## O2SrZn (Pnma, #62)
DFT (r2SCAN) results
Frohlich mass (hole): 4.1 m_e
Frohlich mass (electron): 0.34 m_e

## BiCa2OSbSr2 (I4mm, #107)
HSE06 + SOC results
undoped conductivity over relaxation time (a, 600 K): 0.00074 ×10¹⁸ per Ω m s
undoped conductivity over relaxation time (a, 900 K): 0.024 ×10¹⁸ per Ω m s
undoped conductivity over relaxation time (c, 600 K): 9.8e-05 ×10¹⁸ per Ω m s
undoped conductivity over relaxation time (c, 900 K): 0.0036 ×10¹⁸ per Ω m s

## BaBe2O7Si2 (Pmn21, #31)
hybrid DFT (HSE06) results
electronic permittivity: 2.84
refractive index: 1.69
birefringence: 0.011
reflectance below the gap: 0.065
electronic polarisability: 12.2 Å³ per formula unit
experiment: BaBe2O7Si2 (barylite): size of the birefringence = 0.013 (single crystal); BaBe2O7Si2 (barylite, orthorhombic): refractive index = 1.7 (at 589 nm, single value)

## calcite-type AlBO3
DFT (r2SCAN) results
rms displacement along one axis at 298 K (Al): 0.055 Å
rms displacement along one axis at 298 K (B): 0.058 Å
rms displacement along one axis at 298 K (O): 0.059 Å

## Co3O12P3Sr (Imma, #74), at 300 K
r2SCAN+U results
lattice thermal conductivity within one 100 nm grain (a): 2.8 W/(m K)
lattice thermal conductivity within one 100 nm grain (b): 2.4 W/(m K)
lattice thermal conductivity within one 100 nm grain (c): 3.5 W/(m K)

## CoO7Si2Sr2 (P-421m, #113)
r2SCAN+U and HSE06 results
largest shear thickness coupling k2: 0.1 %
largest clamped film e31f: 0.10 C/m²
largest harvesting figure: 0.16 GPa

## RbIn(SeO3)2 (Pnma)
DFT (r2SCAN) results
energy above hull: 0.0 meV/atom
cohesive energy: 3.90 eV/atom
density: 4.40 g/cm³

## NiAs-type MgSe (P63/mmc)
hybrid DFT (HSE06) results
electronic permittivity: 5.93
refractive index: 2.43
birefringence: 0.001
reflectance below the gap: 0.174
electronic polarisability: 6.10 Å³ per formula unit
experiment: MgSe (phase not stated): refractive index = 2.44 (at 589 nm); MgSe (rock salt, Fm-3m): electronic permittivity = 5.9

## MnP4 (Cc, #9)
DFT (r2SCAN) results
remark: signs depend on the cell's orientation
piezoelectric strain coefficient (d31): -0.4 pC/N
piezoelectric strain coefficient (d32): -0.1 pC/N
piezoelectric strain coefficient (d33): 0.1 pC/N
piezoelectric strain coefficient (d35): -0.7 pC/N

## AsPSn2Sr2 (P4mm, #99)
DFT (r2SCAN) results
plasma energy: 4.0 eV
root mean square Fermi speed: 0.80 ×10⁶ m/s
coupling weighted logarithmic mean phonon energy: 8.1 meV
coupling weighted root mean square phonon energy: 11 meV
lambda times mean square phonon energy: 73 meV²
phonon energy below which half of lambda lies: 7.4 meV

## YAlWO6 (P-31c), holes
r2SCAN + SOC results
Seebeck coefficient at 300 K (doping 1e+18 per cm³): 747 μV/K
Seebeck coefficient at 300 K (doping 1e+19 per cm³): 549 μV/K
Seebeck coefficient at 300 K (doping 1e+20 per cm³): 351 μV/K
Seebeck coefficient at 300 K (doping 1e+21 per cm³): 158 μV/K

## AlO4P (I-4, #82), hole carriers
HSE06 + SOC results
remark: The holes are so heavy that they may hop rather than move in bands, which the calculation assumes
Seebeck coefficient at 600 K (doping 1e+18 per cm³): 864 μV/K
Seebeck coefficient at 600 K (doping 1e+19 per cm³): 665 μV/K
Seebeck coefficient at 600 K (doping 1e+20 per cm³): 467 μV/K
Seebeck coefficient at 600 K (doping 1e+21 per cm³): 273 μV/K

## GaCr3TiSe8 (R3m), at 300 K
DFT (r2SCAN) results
frequency below which heat is carried (50%): 41 cm-1
frequency below which heat is carried (90%): 75 cm-1

## AsFS5 (P1, #1)
r2SCAN+rVV10 results
remark: has imaginary modes
most imaginary phonon frequency: -33 cm-1
highest phonon frequency: 602 cm-1
highest longitudinal phonon frequency at gamma: 573 cm-1

## BaWN3 (C2/m), holes
r2SCAN + SOC results
remark: The undoped crystal's own electrons and holes change the coefficient by 10 μV/K or more up to 10¹⁸ per cm³ at 900 K, and the second set's often at heavier doping and lower temperature too. Those values hang on the gap, and on giving electrons and holes the same relaxation time. r2SCAN usually makes a gap too narrow. HSE06 gives these bands a gap of 2.02 eV
Seebeck coefficient at 600 K (doping 1e+18 per cm³): 779 μV/K
Seebeck coefficient at 600 K (doping 1e+19 per cm³): 580 μV/K
Seebeck coefficient at 600 K (doping 1e+20 per cm³): 383 μV/K
Seebeck coefficient at 600 K (doping 1e+21 per cm³): 192 μV/K

## GeKS4Tb (P21, #4), at 300 K
r2SCAN+rVV10 results
lattice thermal conductivity: 1.1 W/(m K)
isotopically pure lattice thermal conductivity: 1.2 W/(m K)
lattice thermal conductivity in 100 nm grains: 0.89 W/(m K)
lattice thermal diffusivity: 0.75 mm²/s
isochoric heat capacity: 1.52 MJ/(m³ K)
heat capacity weighted anharmonic linewidth percent of frequency: 3.0